{"compound": "Mn₂FePtNi₆Pd₂", "space_group": "P1", "method": "DFT-HSE06", "remark": "doubtful: it includes the strain energy of another functional's geometry", "energy of mixing from Mn2FePtNi8 and Mn2FePtPd8 in the Cm structure [meV/atom]": 2.858}